PBE predicts that the (110) surface of zinc-blende ZnS (F-43m) (11.6 Å film) has a mean distance to the nearest neighbour of 2.312 Å, a distance between the film's outermost nuclei of 9.902 Å and a shortest distance between two atoms of 2.276 Å.